Compound	Space group	Case	Theory	Remark	Result
cyclo[CCHCHCHCHCH] ligand loss from Ti(cyclo[CCHCHCHCHCH])(C₆H₆)* to give Ti(C₆H₆)* and cyclo[CCHCHCHCHCH]* on N/Ti-terminated TiN(100)	-	-	harmonic transition-state theory on rev-vdW-DF2	this method missed its lab check on barriers	log10 of the forward rate constant in s⁻¹ (200 °C) -1.4; log10 of the forward rate constant in s⁻¹ (300 °C) 1.1; log10 of the forward rate constant in s⁻¹ (400 °C) 2.9; log10 of the backward rate constant in s⁻¹ (300 °C, per site at unit coverages) 11.3
dissociative electron attachment to gas-phase CoF yielding F⁻ and Co	-	-	CCSD(T)//ωB97X-D3(BJ)	not checked against measurements; a ground state's spin is unsure	thermochemical threshold energy at 0 K 1.48 eV
SiH₃ adlayer on the Si-terminated RhSi(011) surface (MnP-type structure, axes b < a < c)	-	A = 1.58 nm²	optB88-vdW//rev-vdW-DF2	not checked against measurements; at best metastable in rev-vdW-DF2	mean formation energy per adsorbate (0.6 per nm², against SiH4(g) and H2(g)) -1.03 eV; mean formation energy per adsorbate (8.2 per nm², against SiH4(g) and H2(g)) -0.57 eV; mean formation energy per adsorbate (8.8 per nm², against SiH4(g) and H2(g)) -0.50 eV
rhombohedral GaInZnO₄	R3m	Y_{Zn} center	r2SCAN	-	distance from the Y atom to its nearest neighbour, O (charge +1) 2.12 Å; displacement of the Y atom from the lattice site (charge +1) 0.01 Å
(111)-oriented polar orthorhombic Hf₀.₅Zr₀.₅O₂ (space group Pca2_1) between short-circuited (0001)-oriented ruthenium electrodes	-	cation-ordered monodomain film of 6 cation layers, hcp Ru strained to the film lattice, sharp interfaces, P relative to cubic fluorite, top interface with 1/2 excess O per terminal cation, P toward the top electrode	PBEsol on r2SCAN+rVV10 geometries	not checked against measurements; includes any change in the interface's reconstruction	energy change from the stoichiometric interface (relative to O2 at 0 K, uncorrected) -3.03 eV per O added
the aqueous oxidation of the Si-H bond of SiH3-H by peracetic acid	-	3 further explicit waters, etchant at 1 mol/L, one-step oxidation	PBE0-D3(BJ)/SMD//B3LYP-D4	this method missed its lab check	Gibbs energy of the reactant complex relative to the separated reactants (25 °C) 21.9 kJ/mol; Gibbs energy of the transition state relative to the separated reactants (Si-O forms, H-O forms, Si-H breaks, O-O breaks and H transfer, 25 °C) 118.4 kJ/mol; Gibbs energy of the product complex relative to the separated reactants (25 °C) -397.1 kJ/mol
reaction cyclo[CH2CH2CH2CH2CHCH]* → cyclo[CH2CH2CH2CHCHCH]* + H* on Al-terminated γ-TiAl(110)	-	-	RPBE//rev-vdW-DF2	not checked against measurements	reaction energy (each species adsorbed separately) 0.18 eV
MeOH adsorbed on β-Si3N4(0001) with 6.0 NH2 and 6.0 NH per nm²	-	undissociated, 0.67 molecules/nm²	r2SCAN+rVV10	not checked against measurements	adsorption energy (negative if bound) -0.53 eV
clean (110) surface of GaAs	-	etch step Cl2(g) → Cl (on 1 As) + Cl (on 1 Ga) (Cl2 breaking its Cl-Cl bond), cell area 1.35 nm²	rev-vdW-DF2//r2SCAN+rVV10	not checked against measurements; a barrierless path may exist	activation barrier (from the start of the path) 0.01 eV; transition-state energy (relative to the separated reactants) -0.74 eV; reverse barrier 1.92 eV
amorphous HfO₂ with 6.7×10¹⁴ OH/cm²	-	reaction Hf(NMe2)4 → HfC8H24N4(H)* (in which the surface's O-H bond parts, with what it took from the surface in brackets; Hf(NMe2)4 = tetrakis(dimethylamido)hafnium) at a full inhibitor layer of (dimethylamino)trimethylsilane (bound by SiMe3(NMe2) + H* → SiC3H9* + C2H7N; 2.5 per nm²), less one molecule per cell,, 10 Pa gas pressure, 1.19 nm² cell	transition-state theory on rev-vdW-DF2//r2SCAN+rVV10	not checked against measurements; from a constrained structure, not a true saddle; one patch of a glass that a learned potential made; with estimated vibrations	log10 of the rate constant of the reaction from the adsorbed state in s⁻¹ (250 °C) 6.7
gas-phase reaction SrCp2 → SrCp + Cp	-	-	r2SCAN-D4//PBE0-D3(BJ)	not checked against measurements	bond dissociation enthalpy at 298 K 360.2 kJ/mol
amorphous-phase ZrF₄	-	reaction Zr* + 4 F* + Sn(acac)2(g) → Zr vacancy + ZrF3(acac)(g) + SnF(acac)(g) at a top Zr atom (originally bonded to 6 F), cell area 1.39 nm²	r2SCAN+rVV10	this method missed its lab check on which materials etch; one site of one small amorphous model	overall reaction energy per atom removed 2.52 eV
amorphous 10:1:1 indium-gallium-zinc oxide	-	In atom (bonded to 6 O at 2.11 to 2.41 Å), melt-quench model no. 4, without defects	r2SCAN with semicore states	such values missed their lab check, which had only other elements; a learned potential made the glass	quadrupole coupling C_Q of ¹¹⁵In 226 MHz
methylated a-SiO₂ (SiOCH model) with 2.8 Si-CH₃ and 1.4 OH per nm²	-	reaction O-H* + HfCpCl3 → O-Hf(C5H5)Cl2* + HCl (HfCpCl3 = trichloro(cyclopentadienyl)hafnium), 10 Pa gas pressure, 1.45 nm² cell	transition-state theory on HSE06-D3(BJ)//r2SCAN+rVV10	r2SCAN+rVV10 missed its lab check on sticking probabilities; one patch of a glass that a learned potential made; the slab may have a lower form	log10 of the net rate per site in s⁻¹, ignoring competing reactions (150 °C) 3.4; log10 of the net rate per site in s⁻¹, ignoring competing reactions (250 °C) 2.4; log10 of the net rate per site in s⁻¹, ignoring competing reactions (350 °C) 1.7; log10 of the net rate per site in s⁻¹, ignoring competing reactions (450 °C) 1.3
monolayer SnTe in the SnS structure	-	εxx = εyy = -1%, geometry optimized from a polar structure	LDA	not checked against measurements; it has no polar well	valence band maximum relative to the vacuum above -3.962 eV; conduction band minimum relative to the vacuum above -3.526 eV
C on Si's site near the interface of nitrided SiO2 on 4H-SiC(11-20)	-	0.9 Å into the 4H-SiC from interface 2, at a site bonded to 1 C + 2 N + 1 O	TASK	one site in one model; one charge is only metastable; the same calculation in HSE06 missed its lab check	transition level above valence band of 4H-SiC (+1/0) -0.16 eV; transition level above valence band of 4H-SiC (0/-1) 3.11 eV; transition level above valence band of 4H-SiC (-1/-2) 3.60 eV
bare C54-TiSi2(001)	-	MoCl5 adsorbed, 1.57 nm² cell	transition-state theory on r2SCAN+rVV10	not checked against measurements; the slab has a lower form	Arrhenius activation energy of molecular desorption (250 °C) 7.37 eV; log10 of the prefactor of molecular desorption in s⁻¹ (250 °C) 19.1; log10 of the rate constant of molecular desorption in s⁻¹ (150 °C) -68.7; log10 of the rate constant of molecular desorption in s⁻¹ (250 °C) -51.9; log10 of the rate constant of molecular desorption in s⁻¹ (350 °C) -40.6; log10 of the rate constant of molecular desorption in s⁻¹ (450 °C) -32.3
perovskite-type SrTiO₃ co-doped on the Sr sublattice with 1 La and 1 Na per 4 formula units	-	lowest-energy configuration found, zero stress, space group P1	r2SCAN+rVV10	not checked against measurements; its symmetry isn't settled	effective coordination number of Na 10.1; largest displacement of Na from its ideal site 0.05 Å; mean bond length of La 2.633 Å; shortest bond of La 2.521 Å; effective coordination number of La 10.5; largest displacement of La from its ideal site 0.03 Å
clean W(110) surface	-	bis(2,4-dimethylpentadienyl)ruthenium adsorbed, supercell area of 1.13 nm²	r2SCAN+rVV10	crowded by its periodic images; the adsorbed molecule has a nearly broken bond	change in the cell's dipole moment on adsorption (positive if its positive end points outward) 1.11 e Å; change in work function on adsorption -1.79 eV; zero-point correction to the adsorption energy -0.41 eV; harmonic entropy of adsorption (250 °C, 1 bar) -214 J/(mol K)
gaseous Zn(NEtMe)2	-	name: bis(ethylmethylamido)zinc	B2GP-PLYP-D3(BJ)//ωB97X-D3(BJ)	not checked against measurements	vertical ionization energy 7.49 eV; adiabatic ionization energy 7.17 eV
otherwise H-terminated Si(111)	-	reaction NH3(g) → NH2* + H* (dissociative adsorption) at two neighbouring top atoms (bare Si and bare Si), surface supercell of 1.15 nm²	rev-vdW-DF2//r2SCAN+rVV10	r2SCAN+rVV10 missed its lab check on barriers	activation barrier (from the adsorbed state) 0.42 eV; transition-state energy (relative to the separated reactants) -1.09 eV; reverse barrier 1.43 eV
elementary step cyclo[CCCH₂CH₂CCHCH₂CH₂]* → cyclo[CCCH₂CH₂CCCH₂CH₂]* + H* on the Ir(211) surface	-	-	rev-vdW-DF2	this method missed its lab check; a much lower path may exist	activation barrier from the adsorbed reactant 1.40 eV
polar orthorhombic (Pca21) ZrO2 with Sm on 6.25% of the cation sites and compensating vacancies on 1.56% of the O sites	-	stress-free, one quasi-random Zr30Sm2O63 cell, single domain, axis 1 the long one and 3 along the polarization as counted from fluorite	LDA	not checked against measurements	elastic constant C44 81 GPa; elastic constant C55 80 GPa; elastic constant C66 113 GPa
two-atom system of uncharged V and Co in free space	-	lowest-energy state found, with respect to the isolated atoms	scalar-relativistic MP2	not checked against measurements; less sure, as one determinant describes the pair poorly	interaction energy (0.35 Å apart) 2993.1 eV
cubic Mo	Im3̄m	substitutional Ti-Ti pair on Mo sites, 108-site supercell, 5.24 Å apart, on lattice sites 5.23 Å apart, sharing no host neighbours	RPBE on rescaled r2SCAN geometries	the same calculation in r2SCAN missed its lab check on indium's pairs in Cu and Ag	binding energy (positive if they attract) -0.019 eV
Co at the Σ13 (510)[001] symmetric tilt grain boundary in fcc Cu	-	substituting for Cu, 3.07 solute atoms per nm²	PBEsol + Landauer transport	the same calculation in r2SCAN missed its lab check on pure metals' clean boundaries; the functionals differ widely on the added resistance; what a magnetic solute adds depends strongly on the functional; may not be converged	specific resistance added to the clean boundary's 0.193 fΩ m²; specific resistance 0.304 fΩ m²; mean electron reflection probability 25.6 %; Landauer conductance per area 0.8423 ×10¹⁵ S/m²
a-InGaO (In:Ga = 1:5)	-	O atom (of those within 4 Å) whose 1s level changes most at an O vacancy (charge +2)	LAK ΔSCF on r2SCAN geometries	not checked against measurements; a learned potential made the glass; some sites aren't minima in HSE06; some sites include a lasting rearrangement of the glass	scatter (1σ) of the core-level O 1s binding-energy shift (over 8 sites) 0.70 eV
cubic Al₂Au	Fm3̄m	Auᵢ center	RPBE + defect scattering theory	not checked against measurements; spin-orbit coupling would change it	residual resistivity in the dilute limit 3.76 μΩ cm per at.%
O_i in a TiN(001)/a-ZrO₂/TiN(001) stack with 5.2 extra O atoms/nm²	-	electrode side of interface 1, 2.3 Å from the interface, 8.6×10¹³ /cm²	r2SCAN	one site in one model; the defect moves or rebonds away from this site; includes a wider rearrangement of the stack; not checked against measurements	formation energy at the electrode's Fermi level (against O2 molecules) -0.20 eV
A-type La₂O₃	-	Zr_{La} center, lowest-energy configuration for each charge state	DD-r2SCAN	not checked against measurements	transition level above valence band (+1/-1) 5.34 eV; pressure coefficient of the transition level's height above the valence band (+1/-1) 22 meV/GPa; pressure coefficient of the transition level's depth below the conduction band (+1/-1) -19 meV/GPa
CH3CNHCH3 adsorbed on Ru(0001)	-	-	optB88-vdW//rev-vdW-DF2	the same calculation in rev-vdW-DF2 missed its lab check	formation energy (against CH4(g), NH3(g) and H2(g)) 1.63 eV
gas-phase reaction Al(CH3CH(CH2)CH3)2(CH3) → Al(CH3CH(CH2)CH3)(CH3)2 + CH3CHCH2	-	-	optB88-vdW//PBE0-D3(BJ)	the same calculation in ωB97M-V missed its lab check on main-group barriers	activation enthalpy at 298 K (one step) 126.7 kJ/mol